First-principles data

Calculations on the nearest metal to an H on metal at an O vacancy holding one H (charge -1; with two electrons trapped on metals) in amorphous indium gallium zinc oxide with an atomic ratio of In:Ga:Zn = 1:3:2 with HSE06 ΔSCF on r2SCAN geometries (remark: not checked against measurements; a learned potential made the glass; some sites may ionize in a larger cell; some sites include a lasting rearrangement of the glass; most sites are probably less stable than at charge +1) yield a 1-standard-deviation spread of the Ga 2p XPS chemical shift over the 15 sites at which that atom is gallium of 0.22 eV.